crystal & symmetry & case & method & remark & result \\
\hline
sinoite (disilicon dinitride oxide) & - & Sc-on-Si substitution (ScSi), charge +1, spin 1, about C1 symmetry, nucleus: Si with 1 O at 1.61 Å and 3 N at 1.71 to 1.76 Å, 1.76 Å from the atom with the most spin & DFT-HSE06 & the isotropic part lacks core polarization & ²⁹Si HFC Axx (principal value of smallest magnitude) 11.9 MHz; median-magnitude eigenvalue of A(²⁹Si) 12.4 MHz; ²⁹Si A-tensor eigenvalue of greatest magnitude 12.6 MHz \\
silicon-I & - & complex of a native Si interstitial and a substitutional Zn atom (Siᵢ–Zn_Si), net spin 0 μB at charge +2 and 1 μB at charge +1 & HISS & it has rearranged away from the named sites & generalized coordinate change ΔQ, charge states +2/+1 0.28 amu^½ Å; largest atom displacement on changing charge state, +2/+1 0.01 Å \\
Me-amd adsorbed on Si-terminated NiSi2(111) precovered with 15.6 Ni per nm² & - & 1.15 nm² cell, Me-amd: N,N'-dimethylacetamidinate & rev-vdW-DF2 & this method missed its lab check on clean surfaces & ΔEf (vs. CH₄(g), NH₃(g), H₂(g)) 3.01 eV; change in adsorption energy relative to the clean surface (positive = weaker binding) -0.03 eV \\
anatase TiO₂(001) hydroxylated to 4.7 terminal OH groups/nm² & - & surface Ti atom (bonded to 6 O; 1.5 Å below the adsorbate-free surface's top heavy atom) beside intact adsorbed EtCOOH, coverage 0.78 per nm² & HSE06 ΔSCF on r²SCAN+rVV10 geometries & the real surface's full reconstruction is left out; less sure for a transition metal in a compound & Ti 2p3/2 binding energy shift relative to the substrate peak -0.52 eV \\
Co(iPr-dad) adsorbed on Co/Si-terminated CoSi(100) precovered with 15.4 Si per nm² & - & 1.56 nm² cell, iPr-dad: 1,4-diisopropyl-1,4-diazabutadiene & RPBE//rev-vdW-DF2 & the same calculation in rev-vdW-DF2 missed its lab check on clean surfaces; the surface itself rearranges; the layer rearranges into a higher form than its reference, and a lower one may exist; the layer is metastable & E_f (vs. Co(s), CH₄(g), NH₃(g), H₂(g)) 8.08 eV; change in adsorption energy relative to the clean surface (positive = weaker binding) -1.14 eV \\
amorphous multicomponent oxide with In, Ga and Zn cations in a mole ratio of 2:3:1 & - & O atom (bonded to 2 Ga and 1 Zn; 2.71 Å from the defect) at an O vacancy (charge 0; the missing O was bonded to 2 Ga and 1 Zn; nearest metals Ga at 0.9 Å, Ga at 2.0 Å, Zn at 2.2 Å, Zn at 2.9 Å and Ga at 3.2 Å) & LAK on r²SCAN geometries & such values missed their lab check; a learned potential made the glass; includes a lasting rearrangement of the glass & ¹⁷O quadrupolar coupling constant C_Q 4.39 MHz \\
SiCl₂* → SiCl* + Cl* on Si-terminated Mo₃Si(110) with 4.4 Cl nm⁻² preadsorbed & - & 1.35 nm² cell & rev-vdW-DF2 & this method missed its lab check on clean surfaces' barriers; any barrier to entering the layer is left out & transition-state level on the energy profile, with the gas-phase reactant as zero -2.06 eV \\
bare InAs(110) & - & band of the antisymmetric Hf-Cl stretch of Cl bonded to Hf (one mode per cell) at the reacting site after the step HfCl4 → HfCl3* + Cl*, 1.6 nm² cell & r²SCAN+rVV10 & noisy force constants; the product may have lower forms & longitudinal Cartesian force constant between the bonded atoms 13.5 eV/Å² \\
fluorinated monoclinic HfO₂(1̄11) with 18.3 × 10¹⁴ F atoms/cm² & - & one impact of a neutral 25 eV Ar atom, incident at 30° from the normal, on a line that passes 1.02 Å from F 1.2 Å above the top and 1.97 Å from F 1.0 Å above the top, slab at 0 K, depths below the host's highest atom, negative above it & r²SCAN molecular dynamics & one trajectory, not a mean & projectile depth at 1.2 fs -4.77 Å; projectile depth at 7.1 fs -4.20 Å; projectile depth at 13 fs -3.64 Å; projectile depth at 18.9 fs -3.09 Å; projectile depth at 25 fs -2.57 Å; projectile depth at 27.5 fs -2.38 Å \\
ditantalum nitride & P3̄m1, trigonal & free-standing (101̄0) slab, 0.71 nm thick,, 8 atomic layers, both faces Ta-terminated and cut 0.89 Å above the next Ta layer & RPBE on rescaled r²SCAN geometries & this method missed its lab check on elements' work functions & electron work function 4.08 eV \\
amorphous phase of GeS₂ & - & one HCl molecule, at one cell's lowest site, centred 2.92 Å from the nearest atom of the undisturbed glass, closest contact H to S 2.12 Å & rev-vdW-DF2 on r²SCAN+rVV10 geometries & not checked against measurements; a learned potential made the glass; for the intact gas, which may also react with the glass & incorporation energy E_inc (free-gas reference, negative means bound) -0.34 eV \\
Ta₄N₅ & I4/m, tetragonal & interstitial B (Bᵢ) diffusion & PBEsol on rescaled r²SCAN geometries & not checked against measurements; one hop wasn't confirmed by a DFT saddle, so a barrier may be higher; a lower path may have been missed & Em along [001] (no ZPE) 2.87 eV; ZPE-corrected migration barrier in the [001] direction (ZPE from r2SCAN) 2.86 eV \\
a-InGaZnO₄ at a low density of 5.24 g/cm³ & - & O atom (bonded to 3 In; 3.97 Å from the defect) at an O vacancy with one H 2.5 Å away (charge -1; as H on metal; the missing O was bonded to 1 In and 2 Zn; the metals nearest to the vacant site are Zn at 1.2 Å, In at 1.9 Å, Zn at 2.8 Å, Ga at 3.1 Å and Ga at 3.4 Å) & LAK on r²SCAN geometries & such values missed their lab check; a learned potential made the glass; metals trap two of the electrons, and in HSE06 such forms are almost never as stable as charge +1 & ¹⁷O quadrupolar coupling constant C_Q 3.89 MHz \\
amorphous In-Zn oxide (In:Zn = 1:5) & - & Zn atom (bonded to 4 O; 3.33 Å from the defect) at an O vacancy (charge 0; the missing O was bonded to 4 Zn; nearest metals Zn at 1.7 Å, Zn at 1.8 Å, Zn at 1.9 Å, Zn at 2.1 Å and Zn at 3.2 Å) & LAK on r²SCAN geometries & such values missed their lab check; a learned potential made the glass; it may ionize in a larger cell & ⁶⁷Zn quadrupolar coupling constant C_Q 34.3 MHz \\
AlAs & F-43m & recoiling Al atom, bonded to 4 As, 144-atom cell at 0 K, kicked along [1 1 0.17], 28° from pointing at a bonded neighbour, on a line that passes 0.5 Å from the Al atom 4.0 Å ahead & r²SCAN molecular dynamics & not checked against measurements; from the kinematics of one head-on collision with a free atom & threshold Xe ion energy for any lasting displacement damage 29.0 eV; minimum incident electron energy to transfer the threshold displacement energy (any surviving defect) 173 keV \\
TiSi2 & Cmcm & Pt migration by the vacancy mechanism, on Ti's site, paired with a vacancy of Ti, axes a < c < b & DFT-r2SCAN & - & QTAIM (Bader) net atomic charge of Pt at the saddle point -1.94 e; Pt magnetic moment at the saddle point 0 μ_B; saddle-point relaxation volume 10.2 Å3; closest Pt-Si contact in the saddle-point configuration 2.32 Å; closest Pt-Ti contact in the saddle-point configuration 2.90 Å \\
amorphous In-Ga-O with In:Ga = 1:2 & - & O atom (bonded to 2 In and 1 Ga; 2.51 Å from the defect) at interstitial H (charge +1; as a hydroxyl; nearest metals Ga at 2.3 Å, In at 2.6 Å, In at 2.6 Å, Ga at 2.7 Å and Ga at 2.7 Å) & DFT-r2SCAN & such values missed their lab check; a learned potential made the glass & ¹⁷O quadrupolar coupling constant C_Q 5.37 MHz; asymmetry ηQ of the quadrupole coupling tensor 0.36 \\
BAs (F-43m) with a substitutional magnesium concentration of 1.1×10²¹ cm⁻³ (3.12% of the boron sublattice) & - & periodic array of neutral dopants, at the undoped r2SCAN lattice, no spin-orbit coupling & HSE06 on r²SCAN geometries & not checked against measurements & EV − EF (undoped host with the same number of holes in jellium) 0.392 eV \\
fluorine-passivated α-Al₂O₃(0001) with 15.3 fluorine atoms per nm² & - & ligand transfer F* + GaCl3 → Cl* + GaFCl2, which hands Cl to a top Al atom (originally bonded to 3 O and 3 F), 1.37 nm² cell & rev-vdW-DF2//r²SCAN+rVV10 & not checked against measurements; a surface atom is also pulled from its site; the product has a lower form & ΔEr from isolated reactants to desorbed products 2.84 eV; desorption energy of the volatile product 1.28 eV \\
Sc at the Σ5 (001) twist grain boundary in bcc Mo & - & substituting for Mo, 2.01 solute atoms per nm² & PBEsol + Landauer transport & the same calculation in r2SCAN missed its lab check on pure metals' clean boundaries; may not be converged & added area-specific resistance vs. the undoped boundary 0.13 fΩ m²; RA product 1.20 fΩ m²; average reflection probability R 60.4 %; Landauer G/A 0.5046 ×10¹⁵ S/m² \\
cubic yttrium oxide & Ia3̄, cubic & complex of a vacancy on the Y sublattice and a vacancy on the O sublattice (VY–VO), charge 0, spin 1/2, on the Y site with 6 O at a mean 2.28 Å, about C1 symmetry, nucleus: Y with 6 O at 2.21 to 2.36 Å, 2.34 Å from the atom with the most spin & PBEsol on HSE06 geometries & this charge is never the stable one & integrated spin magnetization in the atom's Voronoi volume -0.008 electrons \\
the gas-phase dissociative ionization e⁻ + ZrH(vinyl)3 → Zr(vinyl)3⁺ (rearranged) + H + 2 e⁻ & - & - & PBE0-D3(BJ)//ωB97X-D3(BJ) & not checked against measurements & reaction threshold energy from thermochemistry at 0 K 8.31 eV \\
the reaction CH3C(CH2)OH* → CH3C(CH)OH* + H* on Ir(100) & - & - & RPBE//rev-vdW-DF2 & - & activation energy from the adsorbed reactant 0.41 eV; transition-state level on the energy profile, with the gas-phase reactant as zero -0.20 eV \\
β-PbF2(111) & - & ligand transfer F* + SiCl2(CH3)2 → Cl* + SiFCl(CH3)2, which hands Cl to a top Pb atom (originally bonded to 7 F), 1.35 nm² cell & transition-state theory on rev-vdW-DF2//r²SCAN+rVV10 & r2SCAN+rVV10 missed its lab check on barriers; a barrierless path may exist; a lower path may exist & log10 of the rate per empty site in s⁻¹ for gas-phase reactant at 1 Torr crossing the barrier at 150 °C 0.0; log10 of the rate per empty site in s⁻¹ for gas-phase reactant at 1 Torr crossing the barrier at 250 °C 0.1; log10 of the rate per empty site in s⁻¹ for gas-phase reactant at 1 Torr crossing the barrier at 350 °C 0.2; log10(k [s⁻¹]) from the initial minimum at 150 °C 8.4; log10(k [s⁻¹]) from the initial minimum at 250 °C 9.0; log10(k [s⁻¹]) from the initial minimum at 350 °C 9.5 \\